| Crystal | Space group | System | Functional | Remark | Result |
|---|---|---|---|---|---|
| Au1 Ba3(110) slab | Cmcm | slab thickness = 4.2 Å | r2SCAN meta-GGA | - | avg. NN distance r<sub>NN</sub> 3.376 Å; separation of the film's two opposite outermost atomic planes 3.846 Å; shortest interatomic distance d<sub>min</sub> 3.221 Å |
| Mn3Co | P63/mmc | Mo substituting for Mn, 1 in 18 | DFT (PBEsol) | - | DOS within ~0.4 eV of E<sub>F</sub> 1.137 states/eV per atom |
| InAl5Sb6 | P3m1 | neutral Al vacancy (site 1 of 5), 48-atom cell, from the pure elements | r2SCAN meta-GGA | doubtful | defect formation energy 2.74 eV |
| Cl4 Cs2 O2 Ru1 | I4/mmm | - | HSE06 hybrid DFT | - | calculated bandgap 3.27 eV |